First-principles data

* wurtzite GaN, (B_Ga–P_N) defect complex, charge +1, spin 1/2, about Cs symmetry, nucleus: Ga with 4 N at 1.93 to 2.00 Å, 4.37 Å from the atom with the most spin, mean of 2 alike: r2SCAN on HSE06 geometries (remark: this charge is never the stable one) ⁶⁹Ga quadrupole coupling constant 11.2 MHz, net unpaired spin inside the atomic Voronoi polyhedron 0.002 electrons
* beta-Ga2O3, (C_O–Cl_O) defect complex, charge 0, spin 1/2, on the O site with 3 Ga at a mean 1.91 Å and the O site with 4 Ga at a mean 2.01 Å, about Cs symmetry, nucleus: Ga with 3 O at 1.84 to 1.88 Å and 1 C at 1.91 Å, 1.91 Å from the atom with the most spin: DD-PBE0 on HSE06 geometries (remark: this charge is never the stable one) ⁶⁹Ga quadrupole coupling constant -48.7 MHz, net unpaired spin inside the atomic Voronoi polyhedron 0.007 electrons